Computed values

- MgTiN2 in R-3m: HSE theoretical minimum vertical gap between the valence and conduction bands 2.56 eV
- Nb2OS2 in I4/mmm: r²SCAN+rVV10 volume per atom 18 Å³/atom
- Cr5B in Cmcm: r²SCAN maximum atomic magnetic moment μ_max 2.39 μ_B, saturation magnetisation μ_0M_s 0.00 T, modulus of the electron spin polarization P(E_F) 0.00 %, ferromagnetic stabilization energy relative to the lowest competing magnetic order -189 meV per magnetic atom
- Rb3S2F in R-3c: r²SCAN+rVV10 theoretical band gap E_g 2.2 eV